Simulation summary

DFT (LDA) gives a (100) film of SrInAlTe$_4$ (thickness ≈ 12 Å, indices referred to the ordered cell, Se substituted for the outermost Te) an ionization potential (IP) of 5.67 eV.

v2-sregTM gives a (101) slab of Mg$_4$Pt$_5$Al in P4/mmm (film thickness 8.6 Å) a density of states within about 0.2 eV of the Fermi energy of 0.309 states/eV per atom.